DFT results

Compound; Case; Theory; Remark; EB(Pt 4f7/2) (EF = 0, calibrated to one experimental line) [eV]; Pt 4f7/2 core-level shift with respect to the substrate line [eV]
clean Pt(111) surface; "surface Pt atom (bonded to 9 Pt, and to As of the adsorbate; 0.1 Å above the adsorbate-free surface's top heavy atom) beside intact adsorbed AsH3, coverage = 0.94/nm2"; RPBE ΔSCF on r2SCAN+rVV10 geometries; "its lab check passed, but had no case like this; at best metastable, as a reacted form is lower"; 71.58; 0.52